GaInSe<sub>3</sub>TeZn (space group P1, no. 1), +2.4% uniaxial strain along [100]
functional: TASK
calculated electronic band gap: 2.25 eV

Nb2WReS8 (space group No. 25), same cell size and shape as Nb2WReSe8
functional: r²SCAN+rVV10
calculated electronic band gap: 0.00 eV

AgGe<sub>2</sub>P<sub>3</sub> (space group Cc, no. 9)
functional: DFT-HSE06
calculated electronic band gap: 0.45 eV

GaInMgO<sub>6</sub>Zn<sub>2</sub> (space group Pm, no. 6), +1.5% biaxial strain in the (001) plane, other dimensions held
functional: DFT-r2SCAN
calculated electronic band gap: 1.32 eV

Au<sub>3</sub>MoNi (space group C2/c, no. 15)
functional: DFT-r2SCAN
calculated electronic band gap: 0.00 eV

As<sub>4</sub>Hg<sub>2</sub>SiSn (space group I-42m, no. 121)
functional: DFT (LDA)
calculated electronic band gap: 0.00 eV

CdO<sub>6</sub>Sc<sub>2</sub>Sn (space group R3, no. 146), on the lattice of MgSc2SnO6
functional: MS-B86bl
calculated electronic band gap: 3.31 eV

SSe<sub>3</sub> (space group C2, no. 5), C2 order with 0% unlike pairs
functional: B1WC
calculated electronic band gap: 2.54 eV